First-principles data

tetragonal Co1 Ni4 Pt5 [P4/mmm], (110) surface plane, t_film = 3.8 Å by HSE => DOS within ~0.2 eV of E_F 0.358 states/eV per atom, spin polarization near E_F -22.37 %, largest single-site spin moment (m_max) 2.480 Bohr magnetons